Calculations on the reaction CHCCHCHCHO* → CHCCHCHCO* + H* on Mo(110) with harmonic transition-state theory on r2SCAN+rVV10//rev-vdW-DF2 (remark: the same calculation in rev-vdW-DF2 missed its lab check on barriers) yield a log10 of the forward rate coefficient in s⁻¹ at 200 °C of 11.3, a log10 of the forward rate coefficient in s⁻¹ at 300 °C of 11.6, a log10 of the forward rate coefficient in s⁻¹ at 400 °C of 11.9, a 300 °C reverse rate constant per site at unit coverages, log10(k/s⁻¹) of 4.8 and a log10 of the reaction probability per gas-surface collision at 300 °C of 0.0.
With transition-state theory on r2SCAN+rVV10, we obtain for HfI4 adsorbed on clean TiN(100) surface (1.16 nm² slab cell, gas phase at 10 Pa) (remark: not checked against measurements) a base-10 logarithm of the equilibrium fractional coverage of the intact adsorbate at 250 °C, without reactions of 0.0.
With BEEF-vdW on rev-vdW-DF2 geometries, we obtain for an ordered monolayer of the phosphonic acid C11H25O3P (R-PO(OH)2 → RPO3H* + ½ H2, R = undecyl) on Cu(100) (clean surface) (remark: this kind of calculation missed its lab check; at one density or more, a proton has passed between the heads, so the equation gives their average form) a packing density with the lowest energy per molecule among 3.94, 4.51 and 5.26 of 4.51 molecules/nm².
Calculations on the point defect O_C in B4C (space group Cm) (at the 2a Wyckoff position with 4 B nearest neighbours, average distance 1.56 Å) with hybrid DFT (HSE06) (remark: the host's gap may be too narrow) yield a (0/2+) defect level above the top of the valence band of 0.40 eV and a (0/2+) defect level below the bottom of the conduction band of 3.39 eV.
Calculations on a Ga atom (neighbours O at 1.84, 1.88, 1.93, 2.01 and 2.11 Å; nearest metal Zn at 3.02 Å) in amorphous InGaZnO_x (In/Ga/Zn molar ratio 2/2/1) (quenched, defect-free, sample ID 5) with HSE06 ΔSCF on r2SCAN geometries (remark: not checked against measurements; a learned potential made the glass) yield an EB(Ga 2p) − ⟨EB(Ga 2p, defect-free film)⟩ of -0.39 eV.
With optB88-vdW//rev-vdW-DF2, we obtain for WO2I2 adsorbed on W(110) (remark: the same calculation in rev-vdW-DF2 missed its lab check; some starts fell apart, so it may be short-lived) a binding energy to the surface (negative if bound) of -5.29 eV and a formation energy taking W(s), HI(g), H2O(g) and H2(g) as the reference states of -6.41 eV.
Calculations on CH3CH2CH2CH2(ads) on NbSi2(10-12) with Si termination with r2SCAN+rVV10//rev-vdW-DF2 (remark: the same calculation in rev-vdW-DF2 missed its lab check) yield a formation energy (reference species: CH4(g), H2(g)) of 1.84 eV.
Calculations on the forward step Al(N(CH3)2)* → Al* + N(CH3)2* on the mixed Al/Ir-terminated IrAl(110) surface with rev-vdW-DF2 yield a r(Al···N) of the scissile bond in the transition structure of 2.62 Å, an abs(ν_imag) at the TS, rigid slab of 218 cm⁻¹, a Bader charge on the adsorbate in the transition state (net) of 0.57 e and a ZPE correction to Ea,fwd of -0.03 eV.
Calculations on anatase-phase TiO2 ((101) layer biaxially strained by +2%, C2/m space group) with r2SCAN+rVV10 (remark: not checked against measurements) yield a fraction of O character at the top of the valence band of 0.98 and a Ti-projected weight of the conduction band edge of 0.98.
With r2SCAN+rVV10, we obtain for one CO2 molecule in amorphous SiC:H with a hydrogen content of 42 at.% (simulation cell Si40C44H60) (TS geometry at one supercell's bottleneck, centred 1.73 Å from the nearest atom of the empty host, with a closest O–H contact of 2.02 Å) (remark: the glass is a bond-switching model; for the intact gas, which may also react with the glass) an ω_harm of the guest (highest mode, fixed host) of 2400 cm⁻¹, a 2nd largest harmonic wavenumber of the guest species with the host immobilized of 1350 cm⁻¹, a 3rd highest harmonic frequency of the guest (host atoms fixed) of 580 cm⁻¹, a 4th highest harmonic vibrational wavenumber of the guest in the rigid glass of 540 cm⁻¹, a 5th highest harmonic vibrational wavenumber of the guest in the rigid glass of 290 cm⁻¹ and a 6th highest harmonic vibrational wavenumber of the guest in the rigid glass of 240 cm⁻¹.
With scalar-relativistic PBE0, we obtain for an isolated system of one neutral potassium atom and one neutral mercury atom (pair energy minus the sum of the isolated-atom energies, lowest state found) (remark: not checked against measurements) an interaction energy at a separation of 1.3 Å of 51.87 eV, an interaction energy at a separation of 1.4 Å of 36.03 eV, an interaction energy at a separation of 1.5 Å of 25.38 eV, an interaction energy at a separation of 1.6 Å of 18.14 eV, an interaction energy at a separation of 1.8 Å of 9.669 eV and an interaction energy at a separation of 2 Å of 5.398 eV.
Calculations on a Ga atom (neighbours O at 1.81, 1.87, 1.87 and 1.91 Å; nearest metal Zn at 2.99 Å) in amorphous InGaZnO_x (In/Ga/Zn molar ratio 3/1/2) (quenched, defect-free, sample ID 7) with r2SCAN ΔSCF (remark: not checked against measurements; a learned potential made the glass) yield an EB(Ga 2p) − ⟨EB(Ga 2p, defect-free film)⟩ of 0.29 eV.
With ωB97M-V/SMD//B3LYP-D4 with no outer waters, we obtain for the reaction of [Ru(H2O)6]³⁺ with C7H6N2 in water to yield [Ru(C7H6N2)(H2O)5]³⁺ and H2O (ligand, in any protonation state: benzimidazole) (remark: this method missed its lab check; the method's mean absolute error on like measurements is 8.1 log units) a log stability constant (log₁₀ K) at 25 °C of 10.7 and a standard free energy of reaction (ΔG°_r, 25 °C) of -61.4 kJ mol⁻¹.
With rev-vdW-DF2, we obtain for the reaction CH2NH2* → CHNH2* + H* on Ni(111) a r(C···H) of the scissile bond in the transition structure of 1.71 Å, an abs(ν_imag) at the TS, rigid slab of 821 cm⁻¹, a Bader charge on the adsorbate in the transition state (net) of -0.22 e and a ZPE correction to Ea,fwd of -0.16 eV.
Calculations on a Si atom (bonded to 4 O at 1.61 to 1.64 Å; 5.7 Å into the amorphous SiO2 from the interface at the N face (000-1) of Al0.25Ga0.75N) in a stack of SiO2 on polar-face Al0.25Ga0.75N with HSE06 ΔSCF (remark: atoms' shifts narrowly missed their lab check; one small model of the interface; the frozen core made Si's shifts 12% too large in test molecules) yield a Si 2p binding energy shift relative to the average inside the amorphous SiO2 of 0.27 eV.
Calculations on layer of F adatoms on the (111) surface of Pt (in-plane cell area 1.29 nm²) with optB88-vdW//rev-vdW-DF2 yield an adsorbate formation energy averaged over the layer, 0.8 nm⁻², with the chemical potential set by F2(g) of -1.96 eV, an adsorbate formation energy averaged over the layer, 2.3 nm⁻², with the chemical potential set by F2(g) of -1.93 eV, an adsorbate formation energy averaged over the layer, 4.7 nm⁻², with the chemical potential set by F2(g) of -1.88 eV, an adsorbate formation energy averaged over the layer, 7.0 nm⁻², with the chemical potential set by F2(g) of -1.85 eV, an adsorbate formation energy averaged over the layer, 9.3 nm⁻², with the chemical potential set by F2(g) of -1.81 eV and an adsorbate formation energy averaged over the layer, 11.7 nm⁻², with the chemical potential set by F2(g) of -1.78 eV.